DFT results

When the etch step (*Si)SiI3 + HF(g) + H2O(g) → *SiH + H2O(g) + SiI3F(g) (HF breaking the last Si-Si back bond, with H2O as the proton's relay) on H-terminated Si(111) (one H per surface Si atom) (in-plane cell area of 1.15 nm²) is calculated with r²SCAN+rVV10 (remark: the saddle covers only part of the step), the change in outward dipole moment per cell from the initial surface to the transition state is 0.22 e Å, the partial atomic charge (Hirshfeld) of the reacting F in the transition structure is -0.18 e and the partial atomic charge (Hirshfeld) of the reacting O in the transition structure is -0.08 e.